r2SCAN meta-GGA run on O vacancy in the near-interface region of SiO₂ on polar-face Al₀.₂₅Ga₀.₇₅N, 3.0 Å into the amorphous SiO2 from interface 1, the metal face, (0001), of Al0.25Ga0.75N against SiO2, total charge +1, reaction: Si-H-Si → Si-Si + H on a nearby anion (remark: one path at one site in one model; not checked against measurements) finished: forward barrier = 1.90 eV, reverse barrier = 1.46 eV, reaction energy (final less initial state) = 0.44 eV
rev-vdW-DF2 run on reaction Al(CH3CH(CH2)CH3)3(g) + 3 Cu(P(CH3)3)Cp(g) → Cu3Al(s) + 3 CpH(g) + 3 CH3C(CH2)CH3(g) + 3 P(CH3)3(g) (remark: this method missed its lab check, putting depositions too far uphill) finished: electronic reaction energy = 0.25 eV, reaction free energy with each gas at 1 bar (200 °C) = -3.53 eV, reaction free energy with each gas at 1 bar (300 °C) = -4.24 eV, reaction free energy with each gas at 1 bar (400 °C) = -4.93 eV